Simulation summary

WMo2HfTe8 (space group #6) was studied in PBE+D3(BJ), where its average distance from the Hf site to its 8 nearest neighbors equals 2.893 Å.